Computed values

Task: estimate the AMSET without the carriers' screening of phonons (r2SCAN's bands fitted to HSE06's, with spin-orbit coupling) result for Be4 Cd1 Te5 in I-4m2.
Answer: electron mobility at 900 K (AMSET) 21 cm²/(V s), maximum n-type power factor at 900 K (AMSET) 24.4 μW/(cm K²), Seebeck coefficient calculated with AMSET at 900 K and an electron concentration of 10¹⁹ cm⁻³ -448 μV K⁻¹, peak n-type ZT at 900 K with an assumed lattice thermal conductivity 1.05, AMSET electron mobility along the second-best axis at 900 K 29 cm²/(V s) and electron POP scattering rate at 900 K (undoped crystal) 125.6 per ps

Task: estimate the AMSET without the carriers' screening of phonons (r2SCAN's bands fitted to HSE06's, with spin-orbit coupling) result for Bi1 Ca1 Cl6 K1 in P-31c.
Answer: electron mobility at 900 K (AMSET) 0.0 cm²/(V s), maximum n-type power factor at 900 K (AMSET) 0.0 μW/(cm K²), Seebeck coefficient calculated with AMSET at 900 K and an electron concentration of 10¹⁹ cm⁻³ -555 μV K⁻¹, peak n-type ZT at 900 K with an assumed lattice thermal conductivity 0.00, AMSET electron mobility along the second-best axis at 900 K 0.0 cm²/(V s) and electron POP scattering rate at 900 K (undoped crystal) 1618.5 per ps